Computed values

tetragonal NiIr [P4/mmm] was studied in PBE (remark: doubtful: the cell and its end members may not have kept one structure), where its energy of mixing from Ir and Ni in the Fm-3m structure equals 47.71 meV/atom.